crystal; symmetry; system; theory; result
monoclinic Ba2BiSbO6; -; under uniaxial strain of +3% in the [100] direction, other dimensions fixed; r2SCAN+D3(BJ)-ATM+SOC; "energy relative to the unstrained structure 9.185 meV/atom; uniaxial stress (tension positive) 6.040 GPa"
AgHg2GaTe4; I-42m; -2.4% biaxial strain in the (001) plane; PBEsol+D3; "energy relative to the unstrained structure 5.135 meV/atom; mean biaxial stress (tension positive) -1.091 GPa"
ordered In0.25Al0.75P; P3m1; applied [0001]–[1-100] shear of +4.5%; PET-MAD-S 1.6 (machine-learned potential); "energy relative to the unstrained structure 4.889 meV/atom; shear stress component 1.581 GPa"
zinc-blende Si0.5Ge0.5; F-43m; -1% biaxial strain parallel to (110); SevenNet-0 (machine-learned potential); "energy relative to the unstrained structure 1.729 meV/atom; mean biaxial stress (tension positive) -1.283 GPa"
zinc metagermanate ilmenite; -; +1.5% biaxial strain parallel to (11-20); rigid-ion Morse (force field); "energy relative to the unstrained structure 4.728 meV/atom; mean biaxial stress (tension positive) 5.040 GPa"
ordered Sn0.25Si0.25Ge0.5; P-4m2; -0.75% biaxial strain parallel to (001); DFT-PBEsol; "energy relative to the unstrained structure 1.042 meV/atom; mean biaxial stress (tension positive) -0.852 GPa"
thortveitite (Sc2Si2O7); C2/m; +1% uniaxial strain along [001]; optB86b-vdW; "energy relative to the unstrained structure 0.536 meV/atom; uniaxial stress (tension positive) 1.660 GPa"
Mg2Hg2Se3Te; P3m1; -1% biaxial strain parallel to (0001); DFT-r2SCAN; "energy relative to the unstrained structure 1.452 meV/atom; mean biaxial stress (tension positive) -0.791 GPa"
MgZn2SeTe2; Imm2; applied [100]–[010] shear of +4.5%; DFT-PBEsol; "energy relative to the unstrained structure 2.107 meV/atom; shear stress component 0.546 GPa"
NaAg4Br5; I4/mmm; -1.6% biaxial strain parallel to (001); MACE-MPA-0 (machine-learned potential); "energy relative to the unstrained structure 2.085 meV/atom; mean biaxial stress (tension positive) -0.861 GPa"
Cd3Zn2S4Se; R3m; -0.5% [11-20] uniaxial strain; BEEF-vdW; "energy relative to the unstrained structure 0.149 meV/atom; uniaxial stress (tension positive) -0.268 GPa"
Cs2Rb2BeAsP; R3m; +0.75% biaxial strain parallel to (0001); DFT-r2SCAN; "energy relative to the unstrained structure 0.451 meV/atom; mean biaxial stress (tension positive) 0.239 GPa"